Calculated properties

At the DFT (LDA) level, a sheet of SiS2 (space group P21/c) (3 layers) shows an IP of 6.60 eV.

At the DFT-r2SCAN level, the (110) surface of rock-salt AgCl (space group Fm-3m) (21.2 Å film) shows an IP of 5.80 eV. Experimentally, AgCl (Fm-3m) has an ionisation energy of 7.55 eV (UPS).

According to HSE06@PBE, the (001) surface of GeSiO4 (space group P21) (14.1 Å film) has an IP of 9.52 eV.

At the DFT-PBEsol level, the RbO3Cl (11-20) surface (space group R3m) (6.1 Å film) shows an IP of 6.48 eV.

At the DFT-PBEsol level, the HfTiO4 (0 0 1) surface (space group P2/c) (10.1 Å film) shows an IP of 6.06 eV.

According to DFT-PBEsol, a free-standing 2D crystal of WMoS2Se2 (space group Cm) (1 layer) (remark: doubtful) has an IP of 5.27 eV.

At the DFT-PBEsol level, the (11-20) surface of MgZnSSe (space group P3m1) (4.0 Å film) shows an IP of 6.40 eV.

At the optB86b-vdW level, a free-standing 2D crystal of MoSeTe (space group R3m) (3 layers) (remark: doubtful) shows an IP of 5.63 eV.

At the DFT-PBE level, the Pb2SSe (11-20) surface (space group R-3m) (4.3 Å film) shows an IP of 4.82 eV.

According to HSE06@PBE, the theta-Al2O3 (1 1 0) surface (space group C2/m) (11.4 Å film) has an IP of 7.82 eV.

According to HSEsol, the (010) surface of Sc4AlN5 (space group Immm) (6.6 Å film) has an IP of 4.27 eV.

According to PW91, the (110) surface of SnSe2 (space group I-42d) (13.4 Å film) has an IP of 6.16 eV.

At the r²SCAN+D4 level, a free-standing 2D crystal of AlCl3 (space group C2/m) (3 layers) shows an IP of 8.17 eV.

At the DFT-HSE06 level, a free-standing 2D crystal of TlGaSeTe (space group P3m1) (2 layers) (remark: doubtful) shows an IP of 6.04 eV.

At the DFT-PBEsol level, the In5PAs4 (1 0 0) surface (space group I-4m2) (6.4 Å film) shows an IP of 4.95 eV.

At the PBE+D3(BJ) level, a sheet of SrSbSe3 (space group R-3) (1 layer) shows an IP of 6.01 eV.